First-principles data

A (11-20) slab of hexagonal MoP (slab thickness = 8.0 Å) was studied in PBEsol, where its mean distance to the nearest neighbour equals 2.400 Å, its distance between the film's outermost nuclei equals 6.664 Å and its shortest distance between two atoms equals 2.368 Å. A (100) slab of orthorhombic TaWN₂ [Pmn2₁, No. 31] (slab thickness = 6.1 Å) was studied in PBEsol, where its mean distance to the nearest neighbour equals 2.026 Å, its distance between the film's outermost nuclei equals 4.506 Å and its shortest distance between two atoms equals 1.976 Å. Within PBEsol, a (110) slab of chalcopyrite InGaP₂ (slab thickness = 6.0 Å) is found to have a mean distance to the nearest neighbour of 2.379 Å, a distance between the film's outermost nuclei of 4.628 Å and a shortest distance between two atoms of 2.307 Å. A (11-20) slab of rhombohedral ScInN₂ [R-3m, No. 166] (slab thickness = 4.9 Å) was studied in PBE, where its mean distance to the nearest neighbour equals 2.207 Å, its distance between the film's outermost nuclei equals 3.351 Å and its shortest distance between two atoms equals 2.102 Å. A (110) slab of orthorhombic HfReS₂Te₂ [Imm2, No. 44] (slab thickness = 15.8 Å) was studied in PBE, where its mean distance to the nearest neighbour equals 2.528 Å, its distance between the film's outermost nuclei equals 15.16 Å and its shortest distance between two atoms equals 2.343 Å. A (11-20) slab of trigonal Si₂CGe [P3m1, No. 156] (slab thickness = 3.4 Å) was studied in PBEsol, where its mean distance to the nearest neighbour equals 1.989 Å, its distance between the film's outermost nuclei equals 2.892 Å and its shortest distance between two atoms equals 1.760 Å. The (001) surface of PdAs2 [C2/c] (5.3 Å film) was studied in LDA, where its mean distance to the nearest neighbour equals 2.406 Å, its distance between the film's outermost nuclei equals 4.252 Å and its shortest distance between two atoms equals 2.393 Å. A (110) slab of zinc-blende CdTe [F-43m, No. 216] (slab thickness = 20.6 Å) was studied in PBEsol, where its mean distance to the nearest neighbour equals 2.786 Å, its distance between the film's outermost nuclei equals 18.79 Å and its shortest distance between two atoms equals 2.756 Å. Within PBE, the (010) surface of IrNiSi2 [Pmc21] (11.9 Å film) is found to have a mean distance to the nearest neighbour of 2.327 Å, a distance between the film's outermost nuclei of 10.77 Å and a shortest distance between two atoms of 2.311 Å. The (001) surface of Fe4B3 [C2/c] (3.7 Å film) was studied in PBE, where its mean distance to the nearest neighbour equals 1.919 Å, its distance between the film's outermost nuclei equals 2.761 Å and its shortest distance between two atoms equals 1.774 Å. Within LDA, a (11-20) slab of rhombohedral Al₅PAs₃Sb [R3m, No. 160] (slab thickness = 6.0 Å) is found to have a mean distance to the nearest neighbour of 2.425 Å, a distance between the film's outermost nuclei of 4.964 Å and a shortest distance between two atoms of 2.313 Å. The (010) surface of Ta3CN2 [Amm2] (4.6 Å film) was studied in PBE, where its mean distance to the nearest neighbour equals 2.029 Å, its distance between the film's outermost nuclei equals 3.516 Å and its shortest distance between two atoms equals 2.001 Å.